{"compound": "otherwise H-covered Ge(001)-2×1, strained by +1.5% in its plane", "system": "reaction Cl* + H* → HCl(g) (recombinative desorption) with one atom from each of two neighbouring top atoms that aren't dimerised (GeH-Cl and GeH-H), 2.64 nm² cell", "method": "transition-state theory on RPBE//r²SCAN+rVV10", "remark": "r2SCAN+rVV10 missed its lab check on barriers; a lower path may exist", "log10 of the rate constant of crossing the barrier in s⁻¹ (300 °C)": -1.0, "log10 of the rate constant of crossing the barrier in s⁻¹ (400 °C)": 1.1, "log10 of the rate constant of crossing the barrier in s⁻¹ (500 °C)": 2.7}
{"compound": "Σ67 (337)[1-10] symmetric tilt grain boundary in rock-salt HfN", "method": "RPBE", "remark": "not checked against measurements; may depend on the cell's size", "work of separation [J/m²]": 2.14}
{"compound": "unsupported (110) nanosheet comprising 4 cationic layers of orthorhombic Pbcn-HfO2", "system": "indices based on a 4.9 × 5.7 × 5.2 Å unit cell, bare surfaces", "method": "HSE06 on r²SCAN+rVV10 geometries", "remark": "this method missed its lab check; the k-mesh can miss a band edge", "ionisation energy (from the bulk band edge, mean of both faces) [eV]": 7.76}
{"compound": "Sb_2 cluster adsorbed on a freestanding MoS2 monolayer with a top-side S vacancy concentration of 1/16", "system": "before reaction with the surface", "method": "DFT (PBEsol)", "remark": "the same calculation in r2SCAN+rVV10 missed its lab check; the flat form isn't level", "energy of the heaped or upright form less the flat-lying form [eV]": 0.14}
{"compound": "the reaction CF3CCHC(CF3)O* → CF3CCHC(CF2)O* + F* on Al-terminated θ-CuAl2(001)", "method": "optB88-vdW//rev-vdW-DF2", "remark": "not checked against measurements; the surface itself rearranges", "reaction energy (each species adsorbed separately) [eV]": -2.04}
{"compound": "native oxide of tungsten, modeled as amorphous WO3 with 4.1 OH per nm²", "system": "reaction OH* + aniline → NHPh* + H2O, in-plane cell area 1.46 nm², pressure of the gas 10 Pa", "method": "transition-state theory on rev-vdW-DF2//r²SCAN+rVV10", "remark": "this method missed its lab check on sticking probabilities; an upper limit; from a constrained structure, not a true saddle; one patch of a glass that a learned potential made; with estimated vibrations", "log10 of the net rate per site in s⁻¹, ignoring competing reactions (150 °C)": -10.6, "log10 of the net rate per site in s⁻¹, ignoring competing reactions (250 °C)": -8.7, "log10 of the net rate per site in s⁻¹, ignoring competing reactions (350 °C)": -7.4, "log10 of the net rate per site in s⁻¹, ignoring competing reactions (450 °C)": -6.5}
{"compound": "non-polar Pbcn phase of HfO2 with 6.25% of the cations replaced by La and 1.56% of the O sites vacant for charge compensation", "system": "cell and ions relaxed to zero stress, single Hf30La2O63 SQS cell", "method": "DFT (PBEsol)", "remark": "not checked against measurements", "computed band gap (counting any defect levels) [eV]": 3.47}
{"compound": "dehydrated amorphous SiO2 with 1.4 free OH groups per nm² and strained, exposed Si atoms", "system": "SiHCl3 adsorbed, simulation cell cross-section 1.45 nm²", "method": "r²SCAN+rVV10", "remark": "one patch of a glass that a learned potential made; the slab has a lower form", "shortest distance from the molecule's Cl to the surface's H [Å]": 2.76, "net Bader charge of the adsorbed molecule [e]": 0.02}
{"compound": "beta-Si3N4", "system": "substitutional cerium on the silicon site", "method": "hybrid DFT (HSE06)", "remark": "a charge may not be stable; the carriers may be the host's own; not checked against measurements", "lowest stable charge [e]": -3}
{"compound": "amorphous indium gallium oxide with an atomic In:Ga ratio of 1:1", "system": "O atom (bonded to 2 In and 1 Ga at 1.85 to 2.13 Å), no defects, quench #2", "method": "LAK on r²SCAN geometries", "remark": "such values missed their lab check; a learned potential made the glass", "quadrupole coupling C_Q of ¹⁷O [MHz]": 4.96}
{"compound": "clean C54 TiSi2(001) surface", "system": "C atom (in C4H10N; bonded to 2 H, N and C; one of 2 alike) of reacted Ta(NtBu)(NEt2)3 (split into C12H29N3Ta (on Si and Ti) and C4H10N (on Si and Ti)), adsorbate coverage of 0.64 per nm²", "method": "PBEsol ΔSCF on r²SCAN+rVV10 geometries", "remark": "not checked against measurements; the thin slab distorts; the surface is metastable, as it has a lower form; other products may be lower", "core-level C 1s binding-energy shift (relative to C bonded to 2 H, N and C in gaseous Ta(NtBu)(NEt2)3, after adding the adsorbate-free surface's work function) [eV]": -1.15}
{"compound": "a-InGaZnO4 (cooling rate 270 K/ps)", "system": "O atom (neighbours Ga at 1.92 Å (which has 4 O), Zn at 2.03 Å (4 O), Zn at 2.07 Å (3 O), In at 2.12 Å (5 O); 2.48 Å from the defect) at an O vacancy (charge 0; the missing O was bonded to 2 In and 1 Zn; nearest metals Zn at 1.7 Å, In at 1.9 Å, In at 2.4 Å, Zn at 2.9 Å and Zn at 3.1 Å), broadened by 1 eV, energy scale aligned to the experimental peak of ZnO", "method": "r²SCAN with a full core hole", "remark": "such values missed their lab check; a learned potential made the glass", "onset of the O K-edge absorption (where the cross-section reaches 0.25 Mb) [eV]": 531.89, "centroid of the O K-edge absorption (over 528 to 548 eV) [eV]": 538.19, "peak energy of the O K-edge absorption (the only peak) [eV]": 537.6}